Simulation summary

Q: What does DFT-r2SCAN give for Bi5S8 (F-43m, No. 216)?
A: The lattice constant a is 11.64 Å.

Task: estimate the HSE03 result for MgCu6Al (P-6m2).
Answer: density of states within about 0.4 eV of the Fermi level 0.253 states/eV per atom

Task: estimate the DFT-PBEsol result for Hf2RuSi2 (C2/m).
Answer: volume 16.2 Å³/atom

Task: estimate the rev-vdW-DF2 result for Cu2GeS3 (Imm2, No. 44).
Answer: density of states within about 0.4 eV of the Fermi level 0.142 states/eV per atom